Calculated properties

compound; case; functional; remark; result
a Si dangling bond (backed by three C) with P in place of the Si near the interface of Al2O3 on 4H-SiC(0001); 0.9 Å into the 4H-SiC from interface 1, the Si face, (0001), of 4H-SiC against Al2O3; HISS; "one site in one model; shallow levels aren't counted"; "favored charge state with the Fermi energy at the 4H-SiC VBM 2 e; defect charge state with the Fermi level at the conduction band edge of 4H-SiC 0.00 e"
O vacancy near the nitrided SiO₂/4H-SiC interface (polar faces); 5.4 Å into the amorphous SiO2 from interface 2, the C face, (000-1), of 4H-SiC against nitrided SiO2, at a site bonded to 2 Si; TASK; "one site in one model; shallow levels aren't counted; the carrier is trapped on other atoms nearby; its rebonding leaves an atom further out short of a bond"; favored charge state with the Fermi energy at the 4H-SiC VBM 1 e